Simulation summary

According to GGA-PBEsol, Cs₂InAlBr₂Cl₄ [I4/mmm] has a mean electron mass of 0.38 electron masses.
According to RPBE, In$_{4}$AlGa$_{3}$P$_{8}$ [P3m1, #156] has a mean electron mass of 0.13 electron masses.
According to GGA-PBEsol, cubic BaSnO$_{3}$ has a mean electron mass of 0.16 electron masses. In experiments on BaSnO3 (Pm-3m), the electron mass is 0.4 m_e (film, 298 K, from thermopower versus carrier density, La-doped, thermopower modulation).
At the rev-vdW-DF2 level, a sheet of WSeTe [Pnnm] (2 layers) (remark: doubtful) shows a mean electron mass of 0.53 electron masses.
According to PBE+D4, H$_{4}$MgZnO$_{4}$ [C2/m, #12] has a mean electron mass of 0.38 electron masses.
At the AM05 level, HgInGaTe$_{4}$ [I-4, #82] shows a mean electron mass of 0.07 electron masses.
At the PBE+D4 level, K$_{5}$Ba$_{2}$Sb$_{3}$ [I4/mmm, #139] shows a mean electron mass of 0.17 electron masses.
According to r2SCAN+rVV10, a sheet of PbZnO2 [P4mm] (1 layer) has a mean electron mass of 0.45 electron masses.
At the GLLB-SC level, W3MoS5Te2Se [Pm] (remark: doubtful) shows a mean electron mass of 0.98 electron masses.
According to r²SCAN, Ga$_{6}$P$_{3}$Sb$_{2}$As [Pm, #6] has a mean electron mass of 0.08 electron masses.
According to r²SCAN, zircon LuVO$_{4}$ has a mean electron mass of 1.17 electron masses.
At the GGA-PBEsol level, Ba3SrCl8 [Pm-3m] shows a mean electron mass of 0.61 electron masses.
At the r2SCAN+D3(BJ) level, SnSi3O8 [C2] shows a mean electron mass of 0.72 electron masses.
At the GGA-PBE level, Y3In3AlGaN8 [Cm] shows a mean electron mass of 0.12 electron masses.
According to GGA-PBE, InGaAlN3 [Cm] has a mean electron mass of 0.15 electron masses.
At the GGA-PBE level, CsTlClI [P4mm] (remark: doubtful) shows a mean electron mass of 0.41 electron masses.
According to PW91, La$_{2}$YScO$_{6}$ [R3, #146] has a mean electron mass of 1.73 electron masses.
At the r2SCAN+D3(BJ) level, NaLiTa2O6 [R3] shows a mean electron mass of 2.52 electron masses.
At the LDA level, Pb₂SeSO₆ [Pm] shows a mean electron mass of 0.63 electron masses.
At the GGA-PBEsol level, M-type YTaO$_{4}$ (remark: doubtful) shows a mean electron mass of 1.35 electron masses.
According to GGA-PBE, Mg2ZnCd3O6 [Cm] has a mean electron mass of 0.17 electron masses.
At the GGA-PBEsol level, Pb$_{6}$SeTe$_{5}$ [P-3m1, #164] (remark: doubtful) shows a mean electron mass of 0.12 electron masses.
At the PBE+D3(BJ) level, an ultrathin sheet of Mg$_{2}$ZnCl$_{6}$ [C2/m, #12] (2L) shows a mean electron mass of 0.58 electron masses.
According to PBE+D3(BJ)+SOC, an ultrathin sheet of CuI [P3m1, #156] (2L) has a mean electron mass of 0.34 electron masses.